Simulation summary

With PBE+D3, we obtain for wurtzite MgTe (P63mc) a ΔH_f of -0.8 eV atom⁻¹. Experimentally, MgTe (P63mc) has a formation enthalpy of -209.3 kJ/mol, or -1.085 eV/atom (wurtzite, 298 K).
With HSE06+D3, we obtain for zincblende GaAs a calculated smallest valence-to-conduction band separation at the same k-point of 1.61 eV. When GaAs (F-43m) is measured, the band gap is 1.5 eV (zincblende).
With BEEF-vdW, we obtain for Sc5Ge3 (P6_3/mcm) a ΔH_f of -0.8 eV atom⁻¹.
With vdW-DF2, we obtain for half-Heusler HfCoSb (F-43m) a single-crystal elastic constant C33 of 218 GPa, a single-crystal elastic constant C44 of 59.0 GPa and a single-crystal elastic constant C66 of 59.0 GPa.
With PBE+D3, we obtain for BaTi5O11 (P2_1/c) (remark: of the electrons alone, at long wavelengths) a refractive index n of 2.43 and an optical anisotropy Δn of 0.0750.
Calculations on orthorhombic ZnSiN2 (Pna21) with r²SCAN yield a cohesion energy of 4.88 eV atom⁻¹.
Calculations on low-temperature argyrodite Ag8SnSe6 with vdW-DF-cx (remark: it relaxed far from the starting structure) yield a ΔH_f of -0.1 eV atom⁻¹. Measurements on it find a formation enthalpy of -320.4 kJ/mol (298 K, EMF).
With r2SCAN+D4, we obtain for B1 LiCl an ε_s of 12. In the lab, it shows a static permittivity of 12 (NaCl type, infrared reflectivity oscillator fit).